formula  system  functional  remark  result
heavily doped GaAs (F-43m) with 3.7% substitution of Ga by Sn ([Sn] = 8.1×10²⁰ cm⁻³)  periodic charge-neutral doping, pristine r2SCAN lattice constants, SOC not included  TASK on r²SCAN geometries  not checked against measurements  energy of the lowest split conduction-band-edge level in the doped crystal relative to the undoped edge -0.130 eV; fraction of conduction-band-edge spectral weight in the lowest of the split levels 80 %; dopant-induced shift of the second-lowest CBM sublevel 0.169 eV; Bloch spectral weight of the next-to-lowest level of the split CB edge 19 %
N-doped 2H-WS2 (P63/mmc, 6.25% of S sites substituted, 2.3×10²¹ cm⁻³)  layered bulk, periodic dopants (q = 0), undoped r2SCAN+rVV10 cell, w/o SOC  LAK on r²SCAN+rVV10 geometries  not checked against measurements; its carriers are neither clearly free nor bound  energy of the lowest split conduction-band-edge level in the doped crystal relative to the undoped edge 0.071 eV; fraction of conduction-band-edge spectral weight in the lowest of the split levels 38 %; dopant-induced shift of the second-lowest CBM sublevel 0.210 eV; Bloch spectral weight of the next-to-lowest level of the split CB edge 22 %; doping-induced shift of the third-lowest sublevel of the split conduction band edge 0.279 eV; spectral weight of the third-lowest level into which the conduction band edge splits 22 %
Ge (Fd-3m) with Sn on 0.781% of the Ge sites (3.4×10²⁰ cm⁻³)  periodic array of neutral dopants, at the undoped r2SCAN lattice, no spin-orbit coupling, conduction band edge taken at L  HSE06 on r²SCAN geometries  not checked against measurements  energy of the lowest split conduction-band-edge level in the doped crystal relative to the undoped edge -0.001 eV; fraction of conduction-band-edge spectral weight in the lowest of the split levels 75 %; dopant-induced shift of the second-lowest CBM sublevel 0.056 eV; Bloch spectral weight of the next-to-lowest level of the split CB edge 20 %
crystalline silicon (Fd-3m) with 9.2×10²⁰ cm⁻³ of nitrogen impurities occupying 1.85% of the lattice sites  ordered neutral dopants, r2SCAN lattice parameters of the pristine host, site symmetry 3m, spin-orbit coupling neglected  HSE06 on r²SCAN geometries  not checked against measurements; another form is close in energy, and other methods may prefer it  change in energy on doping of the lowest component of the split majority-spin conduction band edge -0.034 eV; majority-spin spectral weight of the lowest CBM sublevel 75 %; change in energy on doping of the second-lowest component of the split majority-spin conduction band edge 0.421 eV; spectral weight of the second-lowest level into which the conduction band edge splits (majority spin) 16 %
β-Ga2O3 (C2/m) with Ta on 4.17% of the Ga sites (1.6×10²¹ cm⁻³)  periodic array of neutral dopants, site beside 6 O, at the undoped r2SCAN lattice, no spin-orbit coupling  TASK on r²SCAN geometries  not checked against measurements; dopant states pin the Fermi level, so the carrier count is an estimate  change in energy on doping of the lowest component of the split majority-spin conduction band edge -0.243 eV; majority-spin spectral weight of the lowest CBM sublevel 24 %; change in energy on doping of the second-lowest component of the split majority-spin conduction band edge 0.064 eV; spectral weight of the second-lowest level into which the conduction band edge splits (majority spin) 73 %
Cl-doped 2H-MoSe2 (P63/mmc, 6.25% of Se sites substituted, 2.0×10²¹ cm⁻³)  layered bulk, periodic dopants (q = 0), undoped r2SCAN+rVV10 cell, w/o SOC  TASK on r²SCAN+rVV10 geometries  not checked against measurements; its carriers are neither clearly free nor bound; the conduction band edge is ill-defined  change in energy on doping of the lowest component of the split majority-spin conduction band edge -0.619 eV; majority-spin spectral weight of the lowest CBM sublevel 13 %; change in energy on doping of the second-lowest component of the split majority-spin conduction band edge -0.163 eV; spectral weight of the second-lowest level into which the conduction band edge splits (majority spin) 53 %; shift on doping of the third-lowest level into which the conduction band edge splits (majority spin) 0.066 eV; spectral weight of the third-lowest level into which the conduction band edge splits (majority spin) 13 %
3C-SiC (F-43m) with P on 0.926% of the C sites (4.5×10²⁰ cm⁻³)  periodic array of neutral dopants, at the undoped r2SCAN lattice, no spin-orbit coupling  TASK on r²SCAN geometries  not checked against measurements  energy of the lowest split conduction-band-edge level in the doped crystal relative to the undoped edge -0.120 eV; fraction of conduction-band-edge spectral weight in the lowest of the split levels 33 %; dopant-induced shift of the second-lowest CBM sublevel -0.018 eV; Bloch spectral weight of the next-to-lowest level of the split CB edge 67 %
4H-SiC (P63mc) doped with boron to 3.0×10²¹ cm⁻³ (6.25% of the carbon sites)  ordered array of neutral impurities on quasi-cubic (k) sites, 4 nearest-neighbor Si, pure host's r2SCAN lattice, local symmetry 3m, spin-orbit coupling neglected  HSE06 on r²SCAN geometries  not checked against measurements; another form is close in energy, and other methods may prefer it; its carriers are neither clearly free nor bound  energy shift of the lowest minority-spin split CBM level relative to the undoped host 0.020 eV; spectral weight of the lowest component of the split conduction band minimum in the minority-spin channel 54 %; shift of the second-lowest minority-spin CBM-derived level upon doping 0.298 eV; minority-spin spectral weight of the second-lowest level of the split conduction band edge 13 %; shift on doping of the third-lowest level into which the conduction band edge splits (minority spin) 0.343 eV; spectral weight of the third-lowest level into which the conduction band edge splits (minority spin) 29 %
4H-SiC (P63mc) with As on 1.56% of the C sites (7.6×10²⁰ cm⁻³)  periodic array of neutral dopants, site beside 4 Si (hexagonal), at the undoped r2SCAN lattice, site symmetry 3m, no spin-orbit coupling  LAK on r²SCAN geometries  not checked against measurements; another form is close in energy, and other methods may prefer it  energy of the lowest split conduction-band-edge level in the doped crystal relative to the undoped edge -0.332 eV; fraction of conduction-band-edge spectral weight in the lowest of the split levels 25 %; dopant-induced shift of the second-lowest CBM sublevel -0.013 eV; Bloch spectral weight of the next-to-lowest level of the split CB edge 73 %
crystalline silicon (Fd-3m) with 3.9×10²⁰ cm⁻³ of tellurium impurities occupying 0.781% of the lattice sites  periodic charge-neutral doping, pristine r2SCAN lattice constants, SOC not included  LAK on r²SCAN geometries  not checked against measurements  energy of the lowest split conduction-band-edge level in the doped crystal relative to the undoped edge -0.126 eV; fraction of conduction-band-edge spectral weight in the lowest of the split levels 78 %; dopant-induced shift of the second-lowest CBM sublevel 0.024 eV; Bloch spectral weight of the next-to-lowest level of the split CB edge 7 %; doping-induced shift of the third-lowest sublevel of the split conduction band edge 0.274 eV; spectral weight of the third-lowest level into which the conduction band edge splits 13 %
4H-SiC (P63mc) with As on 2.08% of the Si sites (1.0×10²¹ cm⁻³)  periodic array of neutral dopants, site beside 4 C (quasi-cubic), at the undoped r2SCAN lattice, site symmetry 3m, no spin-orbit coupling  TASK on r²SCAN geometries  not checked against measurements; another form is close in energy, and other methods may prefer it  energy of the lowest split conduction-band-edge level in the doped crystal relative to the undoped edge -0.131 eV; fraction of conduction-band-edge spectral weight in the lowest of the split levels 27 %; dopant-induced shift of the second-lowest CBM sublevel -0.064 eV; Bloch spectral weight of the next-to-lowest level of the split CB edge 65 %
3C-SiC:As (F-43m, 0.926% of C sites, [As] = 4.5×10²⁰ cm⁻³)  periodic charge-neutral doping, pristine r2SCAN lattice constants, SOC not included  LAK on r²SCAN geometries  not checked against measurements  energy of the lowest split conduction-band-edge level in the doped crystal relative to the undoped edge -0.169 eV; fraction of conduction-band-edge spectral weight in the lowest of the split levels 33 %; dopant-induced shift of the second-lowest CBM sublevel -0.003 eV; Bloch spectral weight of the next-to-lowest level of the split CB edge 67 %
crystalline germanium (Fd-3m) with 6.8×10²⁰ cm⁻³ of gallium impurities occupying 1.56% of the lattice sites  periodic arrangement of neutral dopant atoms, undoped bulk r2SCAN cell dimensions, without spin-orbit coupling, E_CBM evaluated at L  HSE06 on r²SCAN geometries  not checked against measurements  energy of the lowest split conduction-band-edge level in the doped crystal relative to the undoped edge 0.035 eV; fraction of conduction-band-edge spectral weight in the lowest of the split levels 74 %; dopant-induced shift of the second-lowest CBM sublevel 0.182 eV; Bloch spectral weight of the next-to-lowest level of the split CB edge 17 %
3C-SiC (F-43m) with Ga on 6.25% of the C sites (3.0×10²¹ cm⁻³)  periodic array of neutral dopants, at the undoped r2SCAN lattice, no spin-orbit coupling  HSE06 on r²SCAN geometries  not checked against measurements; its carriers are neither clearly free nor bound  energy of the lowest split conduction-band-edge level in the doped crystal relative to the undoped edge -0.293 eV; fraction of conduction-band-edge spectral weight in the lowest of the split levels 30 %; dopant-induced shift of the second-lowest CBM sublevel 0.227 eV; Bloch spectral weight of the next-to-lowest level of the split CB edge 65 %
heavily doped SiGe (F-43m) with 1.56% substitution of Si by Bi ([Bi] = 3.7×10²⁰ cm⁻³)  ordered alloy phase, periodic dopants in the neutral charge state, undoped r2SCAN lattice vectors, spin-orbit effects omitted  TASK on r²SCAN geometries  not checked against measurements  energy of the lowest split conduction-band-edge level in the doped crystal relative to the undoped edge -0.058 eV; fraction of conduction-band-edge spectral weight in the lowest of the split levels 86 %; dopant-induced shift of the second-lowest CBM sublevel 0.076 eV; Bloch spectral weight of the next-to-lowest level of the split CB edge 9 %
crystalline germanium (Fd-3m) with 2.0×10²⁰ cm⁻³ of tellurium impurities occupying 0.463% of the lattice sites  periodic arrangement of neutral dopant atoms, undoped bulk r2SCAN cell dimensions, without spin-orbit coupling, E_CBM evaluated at L  LAK on r²SCAN geometries  not checked against measurements; its carriers are neither clearly free nor bound  change in energy on doping of the lowest component of the split majority-spin conduction band edge -0.298 eV; majority-spin spectral weight of the lowest CBM sublevel 15 %; change in energy on doping of the second-lowest component of the split majority-spin conduction band edge -0.026 eV; spectral weight of the second-lowest level into which the conduction band edge splits (majority spin) 75 %; shift on doping of the third-lowest level into which the conduction band edge splits (majority spin) 0.257 eV; spectral weight of the third-lowest level into which the conduction band edge splits (majority spin) 9 %
4H-SiC (P63mc) doped with antimony to 1.3×10²¹ cm⁻³ (2.78% of the carbon sites)  neutral impurity under periodic boundary conditions, hexagonal-layer site surrounded by 4 Si, site-symmetry group 3m, cell held at the undoped r2SCAN lattice, without spin-orbit coupling  TASK on r²SCAN geometries  not checked against measurements; another form is close in energy, and other methods may prefer it  energy of the lowest split conduction-band-edge level in the doped crystal relative to the undoped edge -0.282 eV; fraction of conduction-band-edge spectral weight in the lowest of the split levels 76 %; dopant-induced shift of the second-lowest CBM sublevel 0.041 eV; Bloch spectral weight of the next-to-lowest level of the split CB edge 15 %
zinc-blende SiC (3C, F-43m) with 3.12% Sn substitution on the C sublattice (1.5×10²¹ dopants/cm³)  periodic charge-neutral doping, pristine r2SCAN lattice constants, SOC not included  HSE06 on r²SCAN geometries  not checked against measurements  energy of the lowest split conduction-band-edge level in the doped crystal relative to the undoped edge -0.307 eV; fraction of conduction-band-edge spectral weight in the lowest of the split levels 31 %; dopant-induced shift of the second-lowest CBM sublevel 0.104 eV; Bloch spectral weight of the next-to-lowest level of the split CB edge 65 %
crystalline germanium (Fd-3m) with 6.8×10²⁰ cm⁻³ of bismuth impurities occupying 1.56% of the lattice sites  periodic arrangement of neutral dopant atoms, undoped bulk r2SCAN cell dimensions, without spin-orbit coupling, E_CBM evaluated at L  LAK on r²SCAN geometries  not checked against measurements  energy of the lowest split conduction-band-edge level in the doped crystal relative to the undoped edge -0.267 eV; fraction of conduction-band-edge spectral weight in the lowest of the split levels 19 %; dopant-induced shift of the second-lowest CBM sublevel -0.034 eV; Bloch spectral weight of the next-to-lowest level of the split CB edge 75 %
germanium (space group Fd-3m) with a substitutional gallium concentration of 1.4×10²¹ atoms/cm³ (3.12 at.%)  periodic arrangement of neutral dopant atoms, undoped bulk r2SCAN cell dimensions, without spin-orbit coupling, E_CBM evaluated at L  r2SCAN  not checked against measurements  energy of the lowest split conduction-band-edge level in the doped crystal relative to the undoped edge 0.068 eV; fraction of conduction-band-edge spectral weight in the lowest of the split levels 74 %; dopant-induced shift of the second-lowest CBM sublevel 0.292 eV; Bloch spectral weight of the next-to-lowest level of the split CB edge 23 %
β-Ga2O3 (space group C2/m) doped with 3.2×10²¹ cm⁻³ W (8.33% substitution on the Ga sublattice)  periodically repeated neutral dopants, site with 6 O neighbors and point symmetry m, r2SCAN lattice constants of the pristine host, no SOC  LAK on r²SCAN geometries  not checked against measurements; the conduction band edge is ill-defined  change in energy on doping of the lowest component of the split majority-spin conduction band edge -0.431 eV; majority-spin spectral weight of the lowest CBM sublevel 11 %; change in energy on doping of the second-lowest component of the split majority-spin conduction band edge 0.148 eV; spectral weight of the second-lowest level into which the conduction band edge splits (majority spin) 57 %; shift on doping of the third-lowest level into which the conduction band edge splits (majority spin) 0.324 eV; spectral weight of the third-lowest level into which the conduction band edge splits (majority spin) 28 %
nitrogen-doped 2H-MoSe2 (P63/mmc) at a doping level of 5.0×10²⁰ atoms/cm³ (1.56% Se-site substitution)  layered bulk, periodic dopants (q = 0), undoped r2SCAN+rVV10 cell, w/o SOC  r²SCAN on r²SCAN+rVV10 geometries  not checked against measurements; its carriers are neither clearly free nor bound  energy shift of the lowest minority-spin split CBM level relative to the undoped host 0.037 eV; spectral weight of the lowest component of the split conduction band minimum in the minority-spin channel 76 %; shift of the second-lowest minority-spin CBM-derived level upon doping 0.156 eV; minority-spin spectral weight of the second-lowest level of the split conduction band edge 14 %
Si (Fd-3m) with Bi on 0.463% of the Si sites (2.3×10²⁰ cm⁻³)  periodic array of neutral dopants, at the undoped r2SCAN lattice, no spin-orbit coupling  TASK on r²SCAN geometries  not checked against measurements  energy of the lowest split conduction-band-edge level in the doped crystal relative to the undoped edge -0.066 eV; fraction of conduction-band-edge spectral weight in the lowest of the split levels 46 %; dopant-induced shift of the second-lowest CBM sublevel -0.014 eV; Bloch spectral weight of the next-to-lowest level of the split CB edge 50 %
N-substituted diamond (Fd-3m, N/(N+C) = 0.781%, N content 1.4×10²¹ cm⁻³)  ordered neutral dopants, r2SCAN lattice parameters of the pristine host, site symmetry 3m, spin-orbit coupling neglected  HSE06 on r²SCAN geometries  not checked against measurements  energy shift of the lowest minority-spin split CBM level relative to the undoped host -0.372 eV; spectral weight of the lowest component of the split conduction band minimum in the minority-spin channel 27 %; shift of the second-lowest minority-spin CBM-derived level upon doping -0.045 eV; minority-spin spectral weight of the second-lowest level of the split conduction band edge 50 %; shift on doping of the third-lowest level into which the conduction band edge splits (minority spin) 0.391 eV; spectral weight of the third-lowest level into which the conduction band edge splits (minority spin) 21 %
germanium (space group Fd-3m) with a substitutional phosphorus concentration of 1.4×10²¹ atoms/cm³ (3.12 at.%)  periodic arrangement of neutral dopant atoms, undoped bulk r2SCAN cell dimensions, without spin-orbit coupling, E_CBM evaluated at L  r2SCAN  not checked against measurements  energy of the lowest split conduction-band-edge level in the doped crystal relative to the undoped edge -0.355 eV; fraction of conduction-band-edge spectral weight in the lowest of the split levels 23 %; dopant-induced shift of the second-lowest CBM sublevel -0.099 eV; Bloch spectral weight of the next-to-lowest level of the split CB edge 72 %
Ge (Fd-3m) with C on 1.85% of the Ge sites (8.1×10²⁰ cm⁻³)  periodic array of neutral dopants, at the undoped r2SCAN lattice, no spin-orbit coupling, conduction band edge taken at L  HSE06 on r²SCAN geometries  not checked against measurements; the doped cell is a semimetal  energy of the lowest split conduction-band-edge level in the doped crystal relative to the undoped edge -0.207 eV; fraction of conduction-band-edge spectral weight in the lowest of the split levels 77 %; dopant-induced shift of the second-lowest CBM sublevel 0.437 eV; Bloch spectral weight of the next-to-lowest level of the split CB edge 22 %
heavily doped InP (F-43m) with 3.7% substitution of In by C ([C] = 7.3×10²⁰ cm⁻³)  periodic array of neutral dopants, at the undoped r2SCAN+rVV10 lattice, site symmetry 3m, no spin-orbit coupling  LAK on r²SCAN geometries  not checked against measurements; another form is close in energy, and other methods may prefer it; the conduction band edge is ill-defined  energy shift of the lowest minority-spin split CBM level relative to the undoped host -0.573 eV; spectral weight of the lowest component of the split conduction band minimum in the minority-spin channel 26 %; shift of the second-lowest minority-spin CBM-derived level upon doping -0.174 eV; minority-spin spectral weight of the second-lowest level of the split conduction band edge 19 %; shift on doping of the third-lowest level into which the conduction band edge splits (minority spin) 0.335 eV; spectral weight of the third-lowest level into which the conduction band edge splits (minority spin) 48 %
3C-SiC:N (F-43m, 0.926% of C sites, [N] = 4.5×10²⁰ cm⁻³)  periodic charge-neutral doping, pristine r2SCAN lattice constants, SOC not included  TASK on r²SCAN geometries  not checked against measurements  energy of the lowest split conduction-band-edge level in the doped crystal relative to the undoped edge -0.078 eV; fraction of conduction-band-edge spectral weight in the lowest of the split levels 33 %; dopant-induced shift of the second-lowest CBM sublevel -0.015 eV; Bloch spectral weight of the next-to-lowest level of the split CB edge 67 %
Sb-doped InGaZnO4 (R3m, 4% of Ga sites, 4.9×10²⁰ cm⁻³)  crystalline, separate Ga and Zn layers, periodic dopants (q = 0), undoped r2SCAN cell, w/o SOC  TASK on r²SCAN geometries  not checked against measurements; the conduction band edge is ill-defined  energy of the lowest split conduction-band-edge level in the doped crystal relative to the undoped edge -0.840 eV; fraction of conduction-band-edge spectral weight in the lowest of the split levels 36 %; dopant-induced shift of the second-lowest CBM sublevel 0.317 eV; Bloch spectral weight of the next-to-lowest level of the split CB edge 64 %
crystalline silicon (Fd-3m) with 9.2×10²⁰ cm⁻³ of tellurium impurities occupying 1.85% of the lattice sites  periodic charge-neutral doping, pristine r2SCAN lattice constants, SOC not included  TASK on r²SCAN geometries  not checked against measurements  energy of the lowest split conduction-band-edge level in the doped crystal relative to the undoped edge -0.212 eV; fraction of conduction-band-edge spectral weight in the lowest of the split levels 78 %; dopant-induced shift of the second-lowest CBM sublevel 0.113 eV; Bloch spectral weight of the next-to-lowest level of the split CB edge 15 %
Si3Ge (P-4m2) with Bi on 12.5% of the Ge sites (1.5×10²¹ cm⁻³)  ordered alloy, periodic array of neutral dopants, at the undoped r2SCAN lattice, no spin-orbit coupling  TASK on r²SCAN geometries  not checked against measurements  energy of the lowest split conduction-band-edge level in the doped crystal relative to the undoped edge -0.461 eV; fraction of conduction-band-edge spectral weight in the lowest of the split levels 83 %; dopant-induced shift of the second-lowest CBM sublevel 0.319 eV; Bloch spectral weight of the next-to-lowest level of the split CB edge 14 %
4H-SiC (P63mc) doped with nitrogen to 1.0×10²¹ cm⁻³ (2.08% of the silicon sites)  neutral impurity under periodic boundary conditions, hexagonal-layer site surrounded by 4 C, site-symmetry group 3m, cell held at the undoped r2SCAN lattice, without spin-orbit coupling  r2SCAN  not checked against measurements; another form is close in energy, and other methods may prefer it  change in energy on doping of the lowest component of the split majority-spin conduction band edge -0.114 eV; majority-spin spectral weight of the lowest CBM sublevel 21 %; change in energy on doping of the second-lowest component of the split majority-spin conduction band edge 0.084 eV; spectral weight of the second-lowest level into which the conduction band edge splits (majority spin) 65 %; shift on doping of the third-lowest level into which the conduction band edge splits (majority spin) 0.128 eV; spectral weight of the third-lowest level into which the conduction band edge splits (majority spin) 9 %